Calculated properties

Task: estimate the HISS result for an O vacancy near the interface of SiO2 on a Si0.75Ge0.25(001) layer strained to the Si lattice (0.9 Å into the Si0.75Ge0.25 from interface 1, total charge 0, reaction: Si-Si + H2O → Si-OH + H-Si) (remark: one path at one site in one model; not checked against measurements).
Answer: E_a (forward) 1.03 eV, E_a,rev 1.80 eV and ΔE = E_final − E_initial -0.77 eV

Q: What does r2SCAN+rVV10 give for a Si dangling bond with three O back bonds near the interface of SiO2 on 4H-SiC{0001} polar faces (4.6 Å into the amorphous SiO2 from interface 1, the Si face, (0001), of 4H-SiC against SiO2, total charge 0, reaction: Si-H + HCl → Si-Cl + H2) (remark: one path at one site in one model; not checked against measurements)?
A: The E_a (forward) is 1.53 eV.

Q: What does DFT-r2SCAN give for trivalent Si center back-bonded to two Si atoms and one O atom near the Si(001)/SiO2 interface (1.2 Å into the Si from interface 1, total charge 0, reaction: Si-H + H′2 → Si-H′ + HH′) (remark: one path at one site in one model; the same calculation in HSE06 missed its lab check)?
A: The E_a (forward) is 2.07 eV, the E_a,rev is 1.45 eV and the ΔE = E_final − E_initial is 0.62 eV.

Q: What does HISS give for V_O near the a-SiO2/a-InGaZnO4 interface, model 2 (0.5 Å into the amorphous SiO2 from interface 2, total charge +1, reaction: H in the O vacancy → the vacancy + H on a nearby anion) (remark: one path at one site in one model; not checked against measurements)?
A: The E_a (forward) is 3.03 eV.

Task: estimate the RPBE result for an O vacancy near the interface of HfO2/SiO2 on Si(001) (0.7 Å into the amorphous SiO2 from interface 1, the upper (001) face of Si against SiO2, total charge 0, reaction: Si-Si + HF → Si-F + H-Si) (remark: one path at one site in one model; an end point may not be fully relaxed; the reactants have a lower arrangement; not checked against measurements).
Answer: E_a (forward) 0.95 eV and ΔE = E_final − E_initial -1.54 eV